DFT results

LiBiZr₂Se₆ (Pmm2), at 0.5 gigapascals by PBEsol → a 5.129 angstrom, b 10.31 angstrom, c 5.306 angstrom, ρ_calc 5.160 g/cm^3, average distance from each atom to its closest neighbor 2.579 angstrom, shortest Bi–neighbor distance in the first coordination shell 2.785 angstrom
Cd4HgS5 (Cm) by PBEsol → ρ_calc 5.395 g/cm^3, average distance from each atom to its closest neighbor 2.527 angstrom, a 13.70 angstrom, b 4.136 angstrom, c 10.12 angstrom, β (conventional cell) 119.5 deg [experiment: Cd4HgS5 (phase not stated): density = 5.492 g/cm³ (orthorhombic, calculated from X-ray cell)]
cinnabar-type HgSe, (101̄0) biaxial strain, ε = +1.5% by r2SCAN+D3(BJ) → energy relative to the unstrained structure 1.442 meV/atom, mean in-plane normal stress in the tension-positive convention 0.589 GPa
MgIr2O4 (Fd-3m), +3% biaxial strain in the (001) plane by HSE06@PBE → computed lowest direct band-gap energy E_dir 2.469 eV
Li₃VTe₄ (Pm3̄m) by LAK → density of electronic states g(E) within roughly 0.2 eV on either side of the Fermi level 0.867 states/eV per atom, spin polarization ratio near the Fermi energy 81.63 %, largest atomic spin magnetic moment 3.373 μ_B
CaCu₅ (P6/mmm), +1% biaxial (112̄0) strain at constant perpendicular cell length by PBEsol → average distance from each atom to its closest neighbor 2.549 angstrom, shortest Cu–neighbor distance in the first coordination shell 2.477 angstrom, longest Cu–X distance (X = first-shell neighbor) 2.524 angstrom
Pb₃Sn₂Se₂Te₃ (I4mm), -3% [110] uniaxial strain by r2SCAN → hole effective mass (harmonic mean over directions) 0.160 m₀
KCuVN₂ (P4̄m2), +2% [110] uniaxial strain by PBEsol → a 3.524 angstrom, c 6.119 angstrom, ρ_calc 3.970 g/cm^3, average distance from each atom to its closest neighbor 2.141 angstrom, shortest V–neighbor distance in the first coordination shell 1.981 angstrom, longest V–X distance (X = first-shell neighbor) 1.981 angstrom